h-boron nitride, Mg_B-B_N, at the measured lattice, charge 0, spin 1/2, about C1 symmetry, nucleus: B with 2 N at 1.42 to 1.47 Å and 1 B at 1.61 Å, 1.61 Å from the atom with the most spin, mean of 2 alike; r2SCAN on HSE06 geometries (remark: in a test radical the isotropic part was over 25% off the all-electron value); ¹¹B isotropic HFCC: -23.6 MHz; A_dip(¹¹B) (A∥ = A_iso + 2A_dip): 3.43 MHz